Task: estimate the HSE06 result for Pb$_{2}$H$_{3}$Cl in P$\bar{3}$m1 (on the lattice of Pb2H3Br).
Answer: energy at which optical absorption first reaches 10 per micrometre 2.560 eV, spectral reflectance at 589 nm 28.83 %, index of refraction n for 589 nm light 3.319, imaginary refractive index (589 nm) 0.000, index of refraction n for 193 nm light 1.294 and imaginary refractive index (193 nm) 2.301

Q: What does PBEsol give for AgCa$_{2}$LiCl$_{6}$ in R3 (at 1.5 GPa)?
A: The energy at which optical absorption first reaches 10 per micrometre is 4.975 eV, the spectral reflectance at 589 nm is 10.33 %, the index of refraction n for 589 nm light is 1.947, the imaginary refractive index (589 nm) is 0.000, the index of refraction n for 193 nm light is 2.500 and the imaginary refractive index (193 nm) is 0.729.

Q: What does PBE0-1/3 give for Zn2As2O7 in P-1?
A: The energy at which optical absorption first reaches 10 per micrometre is 6.956 eV, the spectral reflectance at 589 nm is 7.020 %, the index of refraction n for 589 nm light is 1.721, the imaginary refractive index (589 nm) is 0.000, the index of refraction n for 193 nm light is 2.002 and the imaginary refractive index (193 nm) is 0.067.

Task: estimate the HSE06 result for CuSrSF in P4/nmm.
Answer: energy at which optical absorption first reaches 10 per micrometre 3.872 eV, spectral reflectance at 589 nm 14.32 %, index of refraction n for 589 nm light 2.218, imaginary refractive index (589 nm) 0.000, index of refraction n for 193 nm light 2.294 and imaginary refractive index (193 nm) 1.101

Task: estimate the r2SCAN result for V$_{2}$SnO$_{6}$ in C2/c (on the lattice of SnNb2O6).
Answer: energy at which optical absorption first reaches 10 per micrometre 1.637 eV, spectral reflectance at 589 nm 26.39 %, index of refraction n for 589 nm light 2.990, imaginary refractive index (589 nm) 0.573, index of refraction n for 193 nm light 1.974 and imaginary refractive index (193 nm) 1.608

Task: estimate the M06-HF result for NaHSe in Ama2.
Answer: energy at which optical absorption first reaches 10 per micrometre 8.392 eV, spectral reflectance at 589 nm 4.843 %, index of refraction n for 589 nm light 1.564, imaginary refractive index (589 nm) 0.000, index of refraction n for 193 nm light 1.712 and imaginary refractive index (193 nm) 0.000

Task: estimate the HSE06 result for Hg$_{2}$PbS$_{3}$ in Cc.
Answer: energy at which optical absorption first reaches 10 per micrometre 2.308 eV, spectral reflectance at 589 nm 29.78 %, index of refraction n for 589 nm light 3.401, imaginary refractive index (589 nm) 0.071, index of refraction n for 193 nm light 1.835 and imaginary refractive index (193 nm) 1.743

Task: estimate the HSE06 result for Li2BaSiO4 in I-42m (+2% biaxial strain in the (100) plane).
Answer: energy at which optical absorption first reaches 10 per micrometre 7.513 eV, spectral reflectance at 589 nm 6.727 %, index of refraction n for 589 nm light 1.700, imaginary refractive index (589 nm) 0.000, index of refraction n for 193 nm light 1.955 and imaginary refractive index (193 nm) 0.006

Task: estimate the evGW0@PBEsol result for Ge2SiN4 in I-42d (-2% uniaxial strain along [001]).
Answer: energy at which optical absorption first reaches 10 per micrometre 6.092 eV, spectral reflectance at 589 nm 12.85 %, index of refraction n for 589 nm light 2.118, imaginary refractive index (589 nm) 0.000, index of refraction n for 193 nm light 2.578 and imaginary refractive index (193 nm) 0.195

Q: What does HSE06 give for KCO$_{2}$H in Cmcm (+2% biaxial strain in the (100) plane)?
A: The energy at which optical absorption first reaches 10 per micrometre is 7.275 eV, the spectral reflectance at 589 nm is 3.628 %, the index of refraction n for 589 nm light is 1.471, the imaginary refractive index (589 nm) is 0.000, the index of refraction n for 193 nm light is 1.662 and the imaginary refractive index (193 nm) is 0.003.

Q: What does r2SCAN give for Pb$_{2}$Zn$_{2}$SSe$_{2}$Te in Amm2?
A: The energy at which optical absorption first reaches 10 per micrometre is 1.793 eV, the spectral reflectance at 589 nm is 34.08 %, the index of refraction n for 589 nm light is 3.534, the imaginary refractive index (589 nm) is 0.942, the index of refraction n for 193 nm light is 1.329 and the imaginary refractive index (193 nm) is 1.846.

Task: estimate the GW (G0W0@r²SCAN) result for Sr2CrTaO6 in P4/mbm (remark: not the ground state).
Answer: energy at which optical absorption first reaches 10 per micrometre 4.271 eV, spectral reflectance at 589 nm 13.72 %, index of refraction n for 589 nm light 2.177, imaginary refractive index (589 nm) 0.000, index of refraction n for 193 nm light 2.674 and imaginary refractive index (193 nm) 0.874

Q: What does PBEsol0 give for Ba2La2O5 in P21/c?
A: The energy at which optical absorption first reaches 10 per micrometre is 6.326 eV, the spectral reflectance at 589 nm is 10.86 %, the index of refraction n for 589 nm light is 1.983, the imaginary refractive index (589 nm) is 0.000, the index of refraction n for 193 nm light is 2.712 and the imaginary refractive index (193 nm) is 0.196.

Task: estimate the MS0 result for AlIn$_{4}$P$_{4}$Sb in Imm2 (+3% biaxial strain in the (001) plane).
Answer: energy at which optical absorption first reaches 10 per micrometre 2.120 eV, spectral reflectance at 589 nm 33.52 %, index of refraction n for 589 nm light 3.690, index of refraction n for 193 nm light 1.292 and imaginary refractive index (193 nm) 2.417

Task: estimate the r²SCANh result for Sn$_{2}$PbSrO$_{6}$ in I$\bar{4}$2m.
Answer: energy at which optical absorption first reaches 10 per micrometre 4.873 eV, spectral reflectance at 589 nm 12.93 %, index of refraction n for 589 nm light 2.123, imaginary refractive index (589 nm) 0.000, index of refraction n for 193 nm light 2.509 and imaginary refractive index (193 nm) 1.082

Task: estimate the PBEsol result for GaAlCs$_{2}$C$_{4}$O$_{12}$ in P$\bar{1}$ (+2% uniaxial strain along [100], other dimensions held).
Answer: energy at which optical absorption first reaches 10 per micrometre 5.140 eV, spectral reflectance at 589 nm 7.568 %, index of refraction n for 589 nm light 1.759, imaginary refractive index (589 nm) 0.000, index of refraction n for 193 nm light 2.113 and imaginary refractive index (193 nm) 0.529